| Compound | System | Theory | Remark | Result |
|---|---|---|---|---|
| amorphous HfO2 with 2 Cl substituted for each O at 2.5 per nm², from the bare surface | recoil ejection of HfCl from the surface, kick along the outward normal to the group HfCl as a whole with ligands that it shared with its neighbours, which has 3 Hf-O, 3 Hf-Cl and 1 Cl-Hf bonds to the surface and whose Hf lies 3.63 Å below the highest atom, 1.19 nm² cell at 0 K, one trajectory after a recoil of 19.79 eV | r2SCAN molecular dynamics | may be off, as the trajectory didn't conserve energy well; a learned potential made the glass | ΔE_pot(t = 130.42 fs) 12.32 eV; ΔE_pot(t = 163.42 fs) 13.25 eV; ΔE_pot(t = 211.41 fs) 13.75 eV; ΔE_pot(t = 256.41 fs) 13.76 eV; ΔE_pot(t = 315.03 fs) 12.45 eV; ΔE_pot(t = 361.02 fs) 11.55 eV |
| α-quartz SiO2(0001), initially bare and closed by siloxane bridges, with 7.0 HCl per nm² added | recoil ejection of HCl from the surface, kick along the outward normal to the group HCl as a whole, which has no covalent bonds to the surface and whose Cl is outermost, 1.44 nm² cell at 0 K, one trajectory after a recoil of 0.1972 eV | r2SCAN molecular dynamics | may be off, as the trajectory didn't conserve energy well | ΔE_pot(t = 49.3 fs) 0.00 eV; ΔE_pot(t = 100.3 fs) 0.02 eV; ΔE_pot(t = 157.3 fs) 0.04 eV; ΔE_pot(t = 226.3 fs) 0.05 eV; ΔE_pot(t = 314.8 fs) 0.05 eV; ΔE_pot(t = 403.3 fs) 0.05 eV |